DFT results

We ran rev-vdW-DF2 on the transition state of fluorine in-diffusion at the (111) surface of copper (the most weakly bound atom of an adsorbed layer of 5.9 F atoms/nm² (3 per cell), with the others left on the surface, between its most stable site on the surface and that up to 2.15 Å deep) (remark: the saddle leads to a state with another adatom moved) and found that its maximum host displacement Δr_max due to all F atoms in the cell is 1.27 Å and its E_strain of the host lattice (whole cell, due to all F atoms) is 1.61 eV.
When atomic B on the Al/Ru-terminated RuAl(110) surface (1.3 B atoms/nm², most stable site) is calculated with rev-vdW-DF2, the maximum host-atom displacement is 0.07 Å and the host strain energy E_strain is 0.07 eV.